First-principles data

| compound | space group | case | theory | remark | result |
|---|---|---|---|---|---|
| LaAuCd | P$\bar{6}$2m | r2SCAN-relaxed structure | r2SCAN+SOC + Boltzmann transport with a constant relaxation time | the same calculation in r2SCAN missed its lab check on Hall coefficients for a constant mean free path; a component's sign depends on the scattering that is assumed | ordinary Hall coefficient for B ∥ a and ω$_{cτ}$ ≪ 1 at 295 K (R$_{H}$ < 0 for electrons) 1.86 ×10⁻¹⁰ m³/C; low-field ordinary R$_{H}$ (295 K, H ∥ c) 8.56 ×10⁻¹⁰ m³/C; ordinary Hall coefficient R$_{0}$ in the weak-field limit at 295 K, averaged over directions (negative for electron-like carriers) 4.09 ×10⁻¹⁰ m³/C |
| 2-atom Al cluster on bare NiSi(010), in the setting Pnma, whose b is the shortest axis | - | lowest energy found, reactions with the surface allowed | r2SCAN+rVV10 | may include a change of the surface itself; it reacts with the surface, and a lower structure may well be missing; the thin slab distorts; the surface is metastable, as it has a lower form | minimum intra-cluster Al-Al bond length 3.12 Å; shortest adsorbate–Ni(surface) distance 2.35 Å; net Bader charge of the cluster 3.06 e; cluster-projected net spin moment, Hirshfeld scheme 0.0 μB; metal–support adhesion energy of the whole cluster, with the free cluster held in its adsorbed shape (positive if bound) 7.41 eV |
| slab model of the orthorhombic Pbcn ZrO$_{2}$ (111) surface (free-standing, 8 cation layers) | - | indices based on a 5.0 × 5.6 × 5.2 Å unit cell, bare surfaces | one-shot HSE06 on r2SCAN+rVV10 orbitals and geometries | not checked against measurements | E(parent bulk) − E(monoclinic P21/c bulk) 108.6 meV per cation |
| the aqueous equilibrium [Ru(SO4)(H2O)5]⁺ ⇌ [Ru(SO4)(OH)(H2O)4] + H⁺ | - | ligand, in any protonation state: sulfate | ωB97M-V/SMD//B3LYP-D4 with no outer waters and a literature proton hydration energy | this method missed its lab check; the method's mean absolute error on like measurements is 4.1 log units | pKa value at 25 °C -1.7; standard Gibbs free energy of reaction at 25 °C -9.5 kJ mol⁻¹ |
| lithium- and indium-codoped wurtzite ZnO, with 4.17% and 4.17% of cation sites occupied, respectively | - | no applied stress, one quasirandom Zn$_{44}$Li$_{2}$In$_{2}$O$_{48}$ supercell, lowest-energy route found for polarity inversion of 48 f.u., path unconstrained | DFT-PBEsol | not checked against measurements | switching barrier E$_{b}$ 54.7 meV per formula unit |
| the reaction CH3CH2CHCH2* → CH3CHCHCH2* + H* on Ru(0001) | - | - | r2SCAN+rVV10//rev-vdW-DF2 | not checked against measurements | energy of reaction with all species adsorbed separately -0.43 eV |
| gaseous InBr3(NCMe) | - | name: (acetonitrile)tribromoindium | binary-encounter-Bethe (BEB) theory on Hartree-Fock orbitals with an ωB97M-V threshold | not checked against measurements | 10 eV total electron ionisation (EI) cross-section 0.0393 Å²; 12 eV total electron ionisation (EI) cross-section 1.54 Å²; 15 eV total electron ionisation (EI) cross-section 4.94 Å²; 20 eV total electron ionisation (EI) cross-section 9.99 Å²; 30 eV total electron ionisation (EI) cross-section 16.3 Å²; 50 eV total electron ionisation (EI) cross-section 21.1 Å² |
| the gas-phase dissociative ionization e⁻ + Zr(NMe2) → Zr⁺ + NMe2 + 2 e⁻ | - | - | CCSD(T)//ωB97X-D3(BJ) | not checked against measurements; a ground state's spin is unsure; an atom's spin-orbit lowering may be too small | thermodynamic threshold energy at 0 K 10.25 eV |
| AlN | - | B-B pair (BAl–BAl), lowest-energy configuration for each charge state | DFT-r2SCAN | the pair may not be bound; not checked against measurements | Ω$_{rel}$ at q = 0 -20.0 Å³; formation energy sensitivity to equibiaxial tensile strain in the (001) plane for the defect with charge 0, ∂E$_{form}$/∂ε 403 meV/%; strain derivative of the defect formation energy for uniaxial stress along [100] (tensile strain positive), charge state 0, minimum over defect orientations 142 meV/%; strain sensitivity of the defect formation energy under [100] uniaxial tensile stress, signed maximum over orientations (q = 0) 145 meV/% |
| tetragonal (P42/nmc) HfO2 with Ce on 18.8% of the cation sites | - | stress-free, one quasi-random Hf26Ce6O64 cell | r2SCAN+rVV10 | not checked against measurements; the tetragonal cell is distorted, and is tetragonal only on average | mean high-frequency relative permittivity 5.21 |
| a shorted capacitor of polar (Pca21) ZrO2 (111) between W(111) electrodes | - | 6 cation planes thick, bcc W strained to fit the film, abrupt single-domain model, polarization counted from cubic fluorite | RPBE on r2SCAN+rVV10 geometries | the same calculation in r2SCAN+rVV10 missed its lab check; the electrode is strained by up to 7.2%; includes any change in the interface's bonding | change in electron Schottky barrier height on polarization reversal (P away from minus toward the electrode) -0.16 eV |
| the reaction RhCl(CO)2* → RhCl(CO)* + CO* on Rh(211) | - | - | harmonic transition-state theory on r2SCAN+rVV10//rev-vdW-DF2 | the same calculation in rev-vdW-DF2 missed its lab check on barriers; it probably has a faster way to split; the slab's lower magnetic state isn't used | lg(k$_{fwd}$/s⁻¹) at 200 °C 12.1; lg(k$_{fwd}$/s⁻¹) at 300 °C 12.2; lg(k$_{fwd}$/s⁻¹) at 400 °C 12.3; log10 of the reverse reaction rate per site in s⁻¹ at unit coverages and 300 °C 7.9; log10 of the reaction probability per gas-surface collision at 300 °C 0.0 |